{"compound": "Ge₂PBr", "system": "two-dimensional (2D) nanosheet", "method": "DFT (LDA)", "valence band maximum below the vacuum level [eV]": 5.8}
{"compound": "ScAlAs2", "space_group": "R-3m", "system": "S substituting for As, 12.5% S", "method": "optB86b-vdW", "remark": "doubtful", "electronic density of states near the Fermi level (within about 0.4 eV) [states/eV per atom]": 0.281}
{"compound": "Hf6O", "space_group": "P-31c", "system": "neutral O vacancy, 42-atom cell", "method": "DFT-PBEsol", "electronic density of states near the Fermi level (within about 0.4 eV) [states/eV per atom]": 0.657}
{"compound": "ilmenite-type TaLiO₃", "system": "(0001) slab, 19.3 Å thick", "method": "DFT (LDA)", "valence band maximum below the vacuum level [eV]": 7.1}